| formula | symmetry | case | theory | remark | ΔE_sub [eV] |
|---|---|---|---|---|---|
| ordered MoVS0.5Te3.5 | P3m1, #156 | Cr(V) center (6-fold site), 1 in every 6 substituted | rVV10 | - | 0.61 |
| HfVF6 | Fm-3m, #225 | Cr(V) center, 1 in every 4 substituted | GGA-PBEsol | - | 1.18 |
| Au5Zn4Al | P4/mmm | Ag substituting for Zn (next to 1 Al, 8 Au and 5 Zn), 1 in 16 | PET-OMat-S (machine-learned potential) | - | 0.11 |
| MgNiP2O7 | C2, #5 | S(O) center (site 1 of 4), 1 in every 21 substituted | r²SCAN | - | 4.84 |
| tetragonal RbCs3Br4 | I4/mmm, No. 139 | potassium-for-rubidium substitution, 1 in 5 | r²SCAN | - | 0.11 |
| NiCo2Se4 | I41/amd, #141 | Sb(Se) center, 1 in every 16 substituted | r²SCAN | - | 0.94 |
| Ga2Al3O8 | C2/m, #12 | P(O) center (site 1 of 3), 1 in every 16 substituted | DFT-LDA | doubtful: it includes the strain energy of another functional's geometry | 5.67 |
| SrLaRu2Ge2 | P4mm | Hf substituting for La, 1 in 4 | HSE | - | 0.95 |